First-principles data

Ba3In2P4 [C2/c], temperature: 600, carriers: electrons, doping: 19 by r2SCAN meta-GGA => mobility of electrons at 600 K by AMSET along the second-best axis 6 cm²/(V s), share of polar phonons in the pure crystal's scattering of electrons at 600 K 95 %, rate at which polar phonons scatter electrons in the pure crystal at 600 K 258.4 per ps, mobility with 10¹⁹ electrons per cm³ at 600 K by AMSET 7 cm²/(V s), conductivity with 10¹⁹ electrons per cm³ at 600 K by AMSET 11 S/cm, peak power factor with electrons at 600 K by AMSET along the best axis 12.0 μW/(cm K²)
In4Se3 [Pnnm], temperature: 600, carriers: electrons, doping: 19 by r2SCAN meta-GGA => mobility of electrons at 600 K by AMSET along the second-best axis 99 cm²/(V s), share of polar phonons in the pure crystal's scattering of electrons at 600 K 97 %, rate at which polar phonons scatter electrons in the pure crystal at 600 K 90.8 per ps, mobility with 10¹⁹ electrons per cm³ at 600 K by AMSET 95 cm²/(V s), conductivity with 10¹⁹ electrons per cm³ at 600 K by AMSET 152 S/cm, peak power factor with electrons at 600 K by AMSET along the best axis 12.4 μW/(cm K²)
Ga4GeSb2Se [I-42m], temperature: 600, carriers: electrons, doping: 19 by r2SCAN meta-GGA => mobility of electrons at 600 K by AMSET along the second-best axis 883 cm²/(V s), share of polar phonons in the pure crystal's scattering of electrons at 600 K 88 %, rate at which polar phonons scatter electrons in the pure crystal at 600 K 15.1 per ps, mobility with 10¹⁹ electrons per cm³ at 600 K by AMSET 474 cm²/(V s), conductivity with 10¹⁹ electrons per cm³ at 600 K by AMSET 771 S/cm, peak power factor with electrons at 600 K by AMSET along the best axis 31.1 μW/(cm K²)
Al2SiTe [I-42d], temperature: 600, carriers: electrons, doping: 19 by r2SCAN meta-GGA => mobility of electrons at 600 K by AMSET along the second-best axis 89 cm²/(V s), share of polar phonons in the pure crystal's scattering of electrons at 600 K 88 %, rate at which polar phonons scatter electrons in the pure crystal at 600 K 45.2 per ps, mobility with 10¹⁹ electrons per cm³ at 600 K by AMSET 53 cm²/(V s), conductivity with 10¹⁹ electrons per cm³ at 600 K by AMSET 85 S/cm, peak power factor with electrons at 600 K by AMSET along the best axis 34.7 μW/(cm K²)
CuAlTe2 [I-42d], temperature: 600, carriers: electrons, doping: 19 by r2SCAN meta-GGA => mobility of electrons at 600 K by AMSET along the second-best axis 80 cm²/(V s), share of polar phonons in the pure crystal's scattering of electrons at 600 K 89 %, rate at which polar phonons scatter electrons in the pure crystal at 600 K 39.2 per ps, mobility with 10¹⁹ electrons per cm³ at 600 K by AMSET 50 cm²/(V s), conductivity with 10¹⁹ electrons per cm³ at 600 K by AMSET 80 S/cm, peak power factor with electrons at 600 K by AMSET along the best axis 53.5 μW/(cm K²)
ZnHfN2 [P3m1], temperature: 600, carriers: electrons, doping: 19 by r2SCAN meta-GGA => mobility of electrons at 600 K by AMSET along the second-best axis 10 cm²/(V s), share of polar phonons in the pure crystal's scattering of electrons at 600 K 86 %, rate at which polar phonons scatter electrons in the pure crystal at 600 K 182.2 per ps, mobility with 10¹⁹ electrons per cm³ at 600 K by AMSET 7 cm²/(V s), conductivity with 10¹⁹ electrons per cm³ at 600 K by AMSET 11 S/cm, peak power factor with electrons at 600 K by AMSET along the best axis 34.5 μW/(cm K²)
Zn3BeS4 [R3m], temperature: 600, carriers: electrons, doping: 19 by r2SCAN meta-GGA => mobility of electrons at 600 K by AMSET along the second-best axis 64 cm²/(V s), share of polar phonons in the pure crystal's scattering of electrons at 600 K 95 %, rate at which polar phonons scatter electrons in the pure crystal at 600 K 98.4 per ps, mobility with 10¹⁹ electrons per cm³ at 600 K by AMSET 44 cm²/(V s), conductivity with 10¹⁹ electrons per cm³ at 600 K by AMSET 70 S/cm, peak power factor with electrons at 600 K by AMSET along the best axis 11.5 μW/(cm K²)